- Ni2Sc8N8H in C2/m: r2SCAN, with independent particles film's extinction coefficient k at 193 nm 1.51, film's refractive index n at 193 nm 2.23
- orthorhombic Ba₃GaN₃HF in Pnma: r2SCAN with the gap of HSE06, with independent particles film's extinction coefficient k at 193 nm 1.24, film's refractive index n at 193 nm 1.82
- La3Pd6Ga2 in Im-3m: r2SCAN, with independent particles film's extinction coefficient k at 193 nm 1.70, film's refractive index n at 193 nm 1.11
- alpha-ThSi2-type lanthanum disilicide: r2SCAN, with independent particles film's extinction coefficient k at 193 nm 2.22, film's refractive index n at 193 nm 1.35, thickness for an optical density of 3 at 193 nm 49 nm
- monoclinic Sn₃TeS₆ in C2: r2SCAN+rVV10 with the gap of HSE06, with independent particles film's extinction coefficient k at 193 nm 2.14, film's refractive index n at 193 nm 2.66
- monoclinic Ca₂MgZn₄ON₄ in P2₁/m: r2SCAN with the gap of HSE06, with independent particles film's extinction coefficient k at 193 nm 1.24, film's refractive index n at 193 nm 2.36
- rhombohedral SrCaSbI in R3m: r2SCAN with the gap of HSE06, with independent particles film's extinction coefficient k at 193 nm 1.46, film's refractive index n at 193 nm 1.73
- trigonal ordered Ba₂GaTa₀.₁₂₅Nb₀.₈₇₅O₆ in P3m1: r2SCAN with the gap of HSE06, with independent particles film's extinction coefficient k at 193 nm 1.09, film's refractive index n at 193 nm 2.29